crystal, space group, case, method, result
LiLuPdGe, F-43m, "neutral Pd vacancy, 32-atom cell", DD-r²SCANH, calculated gap between filled and empty levels 0.196 eV
L12 Pt3Ag, Pm-3m, "Y substituting for Ag, 1 in 8", r²SCAN+SOC, density of states within about 0.4 eV of the Fermi level 0.859 states/eV per atom